Calculated properties

r²SCAN+rVV10 predicts that KPaPd2Sb2 [P-3m1] has a field gradient Vzz (K) of -0.69 ×10²¹ V/m², a field gradient's asymmetry (K) of 0.00, a quadrupole coupling size (K) of 1.01 MHz, a highest NQR line (K) of 0.505 MHz, a field gradient Vzz (Pd) of 10.1 ×10²¹ V/m² and a field gradient's asymmetry (Pd) of 0.00.